Computed values

| compound | symmetry | system | method | remark | isotropic hyperfine parameter a for ²⁷Al [MHz] | axial part b of the aluminum-27 hyperfine interaction (A∥ = A<sub>iso</sub> + 2b) [MHz] |
|---|---|---|---|---|---|---|
| wurtzite aluminum nitride | - | hafnium-hydrogen pair (Hf<sub>Al</sub>–H<sub>i</sub>), charge +1, spin 1/2, about Cs symmetry, nucleus: Al with 4 N at 1.88 to 1.90 Å, 3.63 Å from the atom with the most spin | DD-PBE0 on HSE06 geometries | this charge is never the stable one; the isotropic part lacks core polarization | 8.11 | 0.81 |
| monoclinic hafnium oxide | - | aluminum-copper pair (Al<sub>Hf</sub>–Cu<sub>i</sub>), charge +3, spin 1/2, about C1 symmetry, nucleus: Al with 6 O at 1.85 to 2.18 Å and 1 Cu at 2.53 Å, part of the defect, 2.96 Å from the atom with the most spin | r2SCAN on HSE06 geometries | the isotropic part lacks core polarization | -0.52 | 0.51 |
| α-alumina | - | gallium-hydrogen pair (Ga<sub>Al</sub>–H<sub>i</sub>), charge 0, spin 1/2, about C3 symmetry, nucleus: Al with 6 O at 1.85 to 1.98 Å, 3.67 Å from the atom with the most spin, mean of 3 alike, the higher in isotropic coupling's size of 2 such | DD-PBE0 on HSE06 geometries | this charge is never the stable one; the isotropic part lacks core polarization | 4.42 | 0.64 |
| monoclinic ZrO2 | P21/c | Al on Zr's site next to a vacancy of O, charge 0, spin 1/2, on the O site with 3 Zr at a mean 2.09 Å, about C1 symmetry, nucleus: Al with 5 O at 1.84 to 2.02 Å, part of the defect, 4.39 Å from the atom with the most spin | DD-PBE0 on HSE06 geometries | the isotropic part lacks core polarization | 23.1 | 1.82 |